Calculated properties

a (001)-oriented monoclinic ordered Ga₀.₅Al₀.₅Cl₂ surface in P2₁/c, #14 (9.4 Å thin film) was studied in DFT (PBEsol), where its ⟨dNN⟩ equals 2.272 angstrom, its distance between the top and bottom atomic planes of the slab equals 8.369 angstrom and its shortest interatomic distance d_min equals 2.146 angstrom.
orthorhombic SrSnZnSb₂ in Cmc2₁, #36 was studied in MS-PBEl, where its density of states within about 0.4 eV of the Fermi energy equals 0.156 states/eV per atom.